La6Co2N (space group #12) was studied in GGA-PBEsol, where its elastic Debye temperature equals 132.2 K.
A (10-10) slab of Ta3V3Rh2 (space group #155) (thickness t = 8.0 Å) was studied in r²SCAN, where its mean distance to the nearest neighbour equals 2.528 Å, its distance between the film's outermost nuclei equals 6.702 Å and its shortest distance between two atoms equals 2.472 Å.